Computed values

| Formula | Space group | Functional | Volume [Å³/atom] |
|---|---|---|---|
| Fe₂Ni₅Rh | Pbam | r2SCAN | 11.4 |
| LaZn₃Ga | I4mm | r2SCAN | 19.4 |
| ScHf3Co2 | Pmc21 | r2SCAN | 18.0 |
| PdPtBi₆ | C2/m | r²SCAN+rVV10 | 29.8 |
| Ce2TiWN6 | P21/c | r2SCAN | 12.0 |
| ScZrZn₄ | Immm | r2SCAN | 17.1 |
| Gd2(CO3)3 | I213 | r2SCAN | 14.0 |
| KLiV2O6 | C2/c | r2SCAN | 15.3 |